We ran PET-MAD-S 1.6 (machine-learned potential) on the molybdenum niobium nitride MoNbN2 in P4/mmm, No. 123 and found that its volume is 10.5 Å³/atom.

When the osmium germanide OsGe in P213, No. 198 (+0.8% (111) biaxial strain) is calculated with r2SCAN+rVV10, the calculated band gap is 0.42 eV.

We ran PBE on WMo6 intermetallic in Fmmm, No. 69 (+0.75% (001) biaxial strain) and found that its density of states within about 0.2 eV of the Fermi level is 0.559 states/eV per atom.

When MgMnNi2Cu2 intermetallic in Cmc21, No. 36 is calculated with PBE, the formation energy is -0.05 eV/atom.